hexagonal Li3P (space group P63/mmc), +0.5% biaxial strain in the (11-20) plane by GGA-PBE -> energy relative to the unstrained cell 0.215 meV/atom, mean in-plane stress, positive in tension 0.495 GPa
Ga$_6$AlN$_7$ (space group C2/m), -0.5% biaxial strain parallel to (100) by GFN1-xTB (tight binding) (remark: doubtful: it relaxed to a cell whose proportions differ from the given one's by over 8%) -> energy relative to the unstrained cell 0.330 meV/atom, mean in-plane stress, positive in tension -0.971 GPa